Calculated properties

Task: estimate the PET-OMat-S (machine-learned potential) result for MgSc5Se6 in C2/m.
Answer: shear modulus (VRH average) 32.58 GPa, Young's modulus (Voigt–Reuss–Hill average) 85.60 GPa, Poisson's ratio (Hill) 0.314, longitudinal sound speed in the polycrystalline material 4.982 km/s, transverse wave speed c_T in a polycrystalline solid 2.595 km/s and Debye characteristic temperature from elastic data 315.0 K

Task: estimate the r²SCAN result for a Sn(Mo) center in trigonal MoNbZrN3 in P-3m1, #164 (substituted fraction x = 1/8).
Answer: density of states within about 0.4 eV of the Fermi energy 0.382 states/eV per atom

Task: estimate the r²SCAN result for a Fe(V) center in orthorhombic V2TiSi6 in C222, #21 (substituted fraction x = 1/8).
Answer: a 4.592 angstrom, cell parameter along the b axis 7.905 angstrom, c-axis length 6.372 angstrom, average bond length at the dopant site (10 nearest neighbors) 2.579 angstrom and relative variation of the volume per atom -0.874 %

Q: What does HSE06 give for orthorhombic Ag2TeS2Se (010) in Cmc21, #36 (film 12.6 angstroms in thickness)?
A: The specific surface energy is 0.0 J/m².

Q: What does r2SCAN+D3(BJ) give for a neutral V(Se) center (site 3 of 5) in monoclinic W2Nb2S3Se5 in Pm, #6 (supercell size: 24 atoms, reference: pure elements)?
A: The formation energy is 3.4 eV.

Q: What does r2SCAN+SOC give for a neutral Ti vacancy in Sr3ScTi2O9 in P-3m1 (30-atom cell, from the pure elements) (remark: doubtful: it includes the strain energy of another functional's geometry)?
A: The formation energy is 18.2 eV.

Q: What does r²SCAN give for a neutral In-on-P antisite (site 7 of 7) in InGa2Al4P7 in Imm2 (28-atom cell, from the pure elements)?
A: The formation energy is 2.8 eV.

Q: What does r2SCAN+D3(BJ) give for a neutral Li(i) center in trigonal CuSrTeO6 in P312, #149 (supercell of 27 atoms)?
A: The density of states within about 0.4 eV of the Fermi energy is 0.196 states/eV per atom, the electron spin polarization in an energy window around E_F is 96.80 %, the M_tot per cell is 4 Bohr magnetons and the highest spin moment of any atom is 0.691 Bohr magnetons.

Task: estimate the BEEF-vdW result for orthorhombic ScSbTe (001) in Pnma, #62 (film 14.5 angstroms in thickness).
Answer: IP 4.8 eV

Task: estimate the evGW@r2SCAN result for tetragonal CoCsC4O4 in I-4, #82.
Answer: computed largest E_g near the Fermi energy 7.137 eV and computed gap between the highest occupied and lowest unoccupied levels 7.137 eV

Q: What does r²SCAN give for an In(Ge) center in monoclinic Ba2GeAs2 in P21/c, #14 (substituted fraction x = 1/8)?
A: The substitution energy is 0.4 eV.

Q: What does GAM give for a Hf(Zr) center in cubic Co4TaZr in F-43m, #216 (substituted fraction x = 1/4)?
A: The density of states within about 0.4 eV of the Fermi energy is 1.529 states/eV per atom, the electron spin polarization in an energy window around E_F is -29.14 %, the M_tot per cell is 16.95 Bohr magnetons and the highest spin moment of any atom is 1.344 Bohr magnetons.

Task: estimate the PBEsol result for Sn substituting for Co in RhCo8S8 in I4/mmm (1 in 16).
Answer: density of states within about 0.4 eV of the Fermi energy 0.528 states/eV per atom

Task: estimate the HSE06 result for orthorhombic CuAgLa2 (100) in Pmn21, #31 (film 9.4 angstroms in thickness).
Answer: work function Φ 3.1 eV

Task: estimate the r²SCAN result for tetragonal ordered CdS0.5Se0.5 in I-42d, #122.
Answer: ΔE_f -0.8 eV per atom

Q: What does optB88-vdW give for a neutral W(Se) center (next to 2 Ta and 1 W) in orthorhombic WTaSe4 in Pmma, #51 (supercell size: 24 atoms, reference: pure elements) (remark: doubtful: it includes the strain energy of another functional's geometry)?
A: The formation energy is 4.2 eV.

Q: What does PBEsol give for cubic AlCoVTi (110) in F-43m, #216 (film 10.5 angstroms in thickness)?
A: The net spin moment is 0.7 μB/atom.

Q: What does PBEsol+DMFT give for cubic Au4Co16Ti3Sc in P-43m, #215?
A: The largest long-lived d-shell local moment in the paramagnetic state is 0.716 Bohr magnetons, the instantaneous d-shell moment (maximum over sites) is 1.629 Bohr magnetons and the quasiparticle mass enhancement factor m*/m_b is 2.173.

Task: estimate the r²SCAN result for the (11-20) surface of MgTi2C in R-3m (9.2 Å film).
Answer: work function Φ 3.3 eV

Task: estimate the HSE06 result for rhombohedral CuAg8 (0001) in R-3, #148 (film 20.8 angstroms in thickness).
Answer: density of states within about 0.2 eV of the Fermi energy 0.237 states/eV per atom

Task: estimate the HSE12+SOC result for a film, in (110) orientation, of GaAuZr (thickness t ≈ 13 Å) (remark: doubtful: so small a gap may close between the k-points).
Answer: computed bandgap energy 0.0 eV

Q: What does PBEsol+DMFT give for orthorhombic AuV2S4 (100) in Imm2, #44 (film 4.7 angstroms in thickness)?
A: The largest long-lived d-shell local moment in the paramagnetic state is 0.380 Bohr magnetons, the instantaneous d-shell moment (maximum over sites) is 1.829 Bohr magnetons and the quasiparticle mass enhancement factor m*/m_b is 1.338.

Task: estimate the PBEsol result for an As(S) center in rhombohedral Cr2Ba3S6 in R-3c, #167 (substituted fraction x = 1/24) (remark: not the ground state).
Answer: M_tot per cell 23 Bohr magnetons and highest spin moment of any atom 2.787 Bohr magnetons

Q: What does r²SCAN give for a neutral V(Se) center (site 5 of 5) in rhombohedral Zn6MgSe5Te2 in R3m, #160 (supercell size: 42 atoms, reference: pure elements)?
A: The formation energy is 4.1 eV.